Simulation summary

r2SCAN+rVV10 run on tetragonal SrGeF₄ (space group P4/nmm, #129) finished: E_form = -3.2 eV per atom
DFT (r2SCAN) run on AgBOF2 (space group P21/c) finished: E_form = -2.2 eV per atom
r2SCAN+U run on trigonal Ba₃UHf₂O₉ (space group P-3m1, #164) finished: E_form = -3.6 eV per atom
DFT (r2SCAN) run on Sr3Al4 (space group Cmcm) finished: E_form = -0.2 eV per atom
DFT (r2SCAN) run on Y2Au3Zn4Ga (space group P-4m2) finished: E_form = -0.6 eV per atom
DFT (r2SCAN) run on BaSrRh2In4 (space group Amm2) finished: E_form = -0.6 eV per atom
DFT (r2SCAN) run on ThNH (space group F-43m) finished: E_form = -1.5 eV per atom
r2SCAN+rVV10 run on trigonal TlCaAcCl₆ (space group P-31c, #163) finished: E_form = -2.4 eV per atom
r2SCAN+U+rVV10 run on rhombohedral Tl₃MnIn₃Cl₈ (space group R-3m, #166) finished: E_form = -1.1 eV per atom
DFT (r2SCAN) run on monoclinic BiTiSe₂ (space group C2/c, #15) finished: E_form = -0.9 eV per atom
r2SCAN+rVV10 run on monoclinic CsReCl₆ (space group C2/c, #15) finished: E_form = -1.3 eV per atom
DFT (r2SCAN) run on orthorhombic Yb₃O₄Br (space group Cmcm, #63) finished: E_form = -3.2 eV per atom
r2SCAN+rVV10 run on triclinic C₂₄H₁₈BrCo₂KO₈ (space group P-1, #2) finished: E_form = -0.3 eV per atom
r2SCAN+U+rVV10 run on trigonal KCr₂Cl₆ (space group P-31m, #162) finished: E_form = -1.6 eV per atom
DFT (r2SCAN) run on Mg8PdBi2 (space group C2/m) finished: E_form = -0.2 eV per atom
DFT (r2SCAN) run on orthorhombic La₄Rh₃Ga (space group Pmm2, #25) finished: E_form = -0.7 eV per atom
DFT (r2SCAN) run on monoclinic Y₄Co₂Cu (space group Cm, #8) finished: E_form = 0.0 eV per atom
DFT (r2SCAN) run on rhombohedral HfTi₂C (space group R-3m, #166) finished: E_form = -0.5 eV per atom
DFT (r2SCAN) run on tetragonal Na₆BaO₄ (space group P4₂/nmc, #137) finished: E_form = -1.6 eV per atom
DFT (r2SCAN) run on monoclinic TaIr (space group P2₁/m, #11) finished: E_form = -0.7 eV per atom
r2SCAN+rVV10 run on Cs3Pr2YSe6 (space group C2/m) finished: E_form = -2.0 eV per atom
DFT (r2SCAN) run on Li3Ca2RuO6 (space group C2/m) finished: E_form = -2.2 eV per atom
DFT (r2SCAN) run on orthorhombic CrCo₂Os (space group Cmcm, #63) finished: E_form = 0.1 eV per atom
r2SCAN+rVV10 run on C9H14AgN3O5 (space group P-1) finished: E_form = -0.3 eV per atom